When a Co3Al8(100) slab (No. 12) (film 8.1 angstroms in thickness) is calculated with r²SCAN (remark: doubtful: it includes the strain energy of another functional's geometry), the surface energy is 1.17 J/m2. When the (10-10) surface of wurtzite CdSe (P63mc) (7.5 Å film) is calculated with PET-OMat-S (machine-learned potential), the surface energy is 0.23 J/m2. We ran vdW-DF-C09 on an AlB3N3P(010) slab (No. 8) (film 4.2 angstroms in thickness) (remark: doubtful: it includes the strain energy of another functional's geometry) and found that its surface energy is 1.75 J/m2. As measured, Fe (phase not stated) has a mean surface energy of 2 J/m² (high temperature, creep of wires). When a hcp elemental iron(0001) slab (No. 194) (film 3.8 angstroms in thickness) is calculated with DFT-LDA (remark: doubtful), the surface energy is 3.38 J/m2.